C, substitutional fluorine atom in a sheet, substituted fraction x = 1/32; PW91 (remark: doubtful); total spin magnetic moment of the cell: 0.333 Bohr magnetons; largest single-site spin moment (m_max): 0.026 Bohr magnetons
orthorhombic FeS₂, neutral missing iron atom, 48-atom supercell; r2SCAN+rVV10; total spin magnetic moment of the cell: 2 Bohr magnetons; largest single-site spin moment (m_max): 0.624 Bohr magnetons
S₃Sb₂ (space group C2/m), lead-for-antimony substitution (3-fold site), substituted fraction x = 1/12; rev-vdW-DF2 (remark: doubtful); total spin magnetic moment of the cell: 0.188 Bohr magnetons; largest single-site spin moment (m_max): 0.015 Bohr magnetons
AlN₂Y (space group P3m1), carbon-for-nitrogen substitution (site 6 of 6), 5.56% C substitution; GGA-PBE; total spin magnetic moment of the cell: 1 Bohr magnetons; largest single-site spin moment (m_max): 0.420 Bohr magnetons
HfZr2TiO8 (space group I-4), Bi substituting for Hf, 1 in 4; DFT-LDA; total spin magnetic moment of the cell: 1 Bohr magnetons; largest single-site spin moment (m_max): 0.119 Bohr magnetons
Se₄Tl₃V (space group I4̄3m), phosphorus-for-selenium substitution, substituted fraction x = 1/16; mBJ; total spin magnetic moment of the cell: 1 Bohr magnetons; largest single-site spin moment (m_max): 0.236 Bohr magnetons
MgO₂Zn (space group P3m1), neutral missing magnesium atom, -4.5% biaxial strain in the (0001) plane, 36-atom supercell; PBE+D3 (remark: doubtful: the moment doesn't fit the electron count, so bands are partly filled on this k-mesh); total spin magnetic moment of the cell: 1.77 Bohr magnetons; largest single-site spin moment (m_max): 0.301 Bohr magnetons
Sc2AlN3 (space group Immm), neutral Sc vacancy, 30-atom cell; DFT-LDA (remark: doubtful); total spin magnetic moment of the cell: 0.000 Bohr magnetons; largest single-site spin moment (m_max): 0.000 Bohr magnetons
Ga₂In₂Se₃Te (space group P3m1), lead-for-indium substitution (site 1 of 2), substituted fraction x = 1/8; PW91 (remark: doubtful: the moment doesn't fit the electron count, so bands are partly filled on this k-mesh); total spin magnetic moment of the cell: 0.572 Bohr magnetons; largest single-site spin moment (m_max): 0.139 Bohr magnetons
InMo₃Se₃ (space group P6₃/m), chromium-for-molybdenum substitution, substituted fraction x = 1/12; GGA-PBE (remark: doubtful); total spin magnetic moment of the cell: 0.113 Bohr magnetons; largest single-site spin moment (m_max): 0.181 Bohr magnetons
CuAu-ordered GaAlN2 (space group P-4m2), neutral N vacancy, 32-atom cell; GGA-PBE; total spin magnetic moment of the cell: 0.969 Bohr magnetons; largest single-site spin moment (m_max): 0.137 Bohr magnetons
Mg2CdZnTe4 (space group P3m1), Sb substituting for Cd, 1 in 4; rev-vdW-DF2 (remark: doubtful: the moment doesn't fit the electron count, so bands are partly filled on this k-mesh); total spin magnetic moment of the cell: 0.755 Bohr magnetons; largest single-site spin moment (m_max): 0.177 Bohr magnetons
MnZnS2 (space group P4/mmm), Cu substituting for Mn, 1 in 8; HSE; total spin magnetic moment of the cell: 33.93 Bohr magnetons; largest single-site spin moment (m_max): 4.281 Bohr magnetons
beta-Li₃O₄P (space group Pmn2₁), magnesium-for-lithium substitution (site 1 of 2), substituted fraction x = 1/12; GGA-PBEsol; total spin magnetic moment of the cell: 0.969 Bohr magnetons; largest single-site spin moment (m_max): 0.097 Bohr magnetons
SSeW, nitrogen-for-sulfur substitution in a sheet, substituted fraction x = 1/12; r²SCAN; total spin magnetic moment of the cell: 1 Bohr magnetons; largest single-site spin moment (m_max): 0.235 Bohr magnetons
GeO₈Sn₃ (space group Immm), gallium-for-tin substitution (site 2 of 2), substituted fraction x = 1/6; mBJ; total spin magnetic moment of the cell: 1 Bohr magnetons; largest single-site spin moment (m_max): 0.180 Bohr magnetons
Ga3AlP4 (space group P3m1), Si substituting for Ga (site 2 of 3), 8.33% Si; GGA-PBEsol (remark: doubtful); total spin magnetic moment of the cell: 0.328 Bohr magnetons; largest single-site spin moment (m_max): 0.021 Bohr magnetons
MoSe₃TeW (space group P3m1), neutral missing molybdenum atom (next to 3 Se and 3 Te), 36-atom supercell; PBE+D3(BJ) (remark: doubtful); total spin magnetic moment of the cell: 0.236 Bohr magnetons; largest single-site spin moment (m_max): 0.043 Bohr magnetons
cubic Cs₂I₆Zr, tantalum-for-zirconium substitution, substituted fraction x = 1/4; PBEsol0; total spin magnetic moment of the cell: 1 Bohr magnetons; largest single-site spin moment (m_max): 0.727 Bohr magnetons
alpha-BiFeO₃, silicon-for-bismuth substitution, substituted fraction x = 1/6; GGA-PBE; total spin magnetic moment of the cell: 1.002 Bohr magnetons; largest single-site spin moment (m_max): 3.799 Bohr magnetons
Br₃ClH₈Li₄O₄ (space group Pm), nickel-for-lithium substitution (site 3 of 3), 12.5% Ni substitution; PBE+U; total spin magnetic moment of the cell: 1 Bohr magnetons; largest single-site spin moment (m_max): 0.944 Bohr magnetons
Al₃GaP₄ (space group P4̄3m), germanium-for-gallium substitution, substituted fraction x = 1/4; GGA-PBE (remark: doubtful: the moment doesn't fit the electron count, so bands are partly filled on this k-mesh); total spin magnetic moment of the cell: 0.672 Bohr magnetons; largest single-site spin moment (m_max): 0.076 Bohr magnetons
GaIn₃SSe₃ (space group P3m1), germanium-for-indium substitution (site 2 of 3), substituted fraction x = 1/12; PBE+D3(BJ) (remark: doubtful: the moment doesn't fit the electron count, so bands are partly filled on this k-mesh); total spin magnetic moment of the cell: 0.590 Bohr magnetons; largest single-site spin moment (m_max): 0.061 Bohr magnetons
BN, neutral missing nitrogen atom in a sheet, 32-atom supercell; GGA-PBE; total spin magnetic moment of the cell: 1 Bohr magnetons; largest single-site spin moment (m_max): 0.048 Bohr magnetons
MgO, copper-for-magnesium substitution, substituted fraction x = 1/16; r2SCAN+D3(BJ); total spin magnetic moment of the cell: 1 Bohr magnetons; largest single-site spin moment (m_max): 0.644 Bohr magnetons
AlInN₂ (space group P3m1), neutral missing aluminum atom, 36-atom supercell; r2SCAN+D3(BJ); total spin magnetic moment of the cell: 3 Bohr magnetons; largest single-site spin moment (m_max): 0.508 Bohr magnetons
VCo2Sn (space group Fm-3m), Ta substituting for V, 1 in 8; GGA-PBEsol; total spin magnetic moment of the cell: 24.11 Bohr magnetons; largest single-site spin moment (m_max): 1.096 Bohr magnetons
Al₃N₄Sc (space group Pm), silicon-for-nitrogen substitution (site 2 of 4), 6.25% Si substitution; GGA-PBEsol; total spin magnetic moment of the cell: 1 Bohr magnetons; largest single-site spin moment (m_max): 0.204 Bohr magnetons
ZnSnSb2 (space group I-42d), neutral Sb-on-Zn antisite, 32-atom cell; LAK (remark: doubtful); total spin magnetic moment of the cell: 0.001 Bohr magnetons; largest single-site spin moment (m_max): 0.001 Bohr magnetons
Al₂Ga₃InN₆ (space group Cm), neutral interstitial nitrogen, 24-atom supercell; GGA-PBE; total spin magnetic moment of the cell: 1 Bohr magnetons; largest single-site spin moment (m_max): 0.400 Bohr magnetons
GaAlP2 (space group P-4m2), neutral P vacancy, 32-atom cell; GGA-PBE (remark: doubtful); total spin magnetic moment of the cell: 0.475 Bohr magnetons; largest single-site spin moment (m_max): 0.042 Bohr magnetons
MoSSe (space group P3m1), antimony-for-molybdenum substitution (site 1 of 4), substituted fraction x = 1/12; DFT-LDA (remark: doubtful); total spin magnetic moment of the cell: 0.170 Bohr magnetons; largest single-site spin moment (m_max): 0.048 Bohr magnetons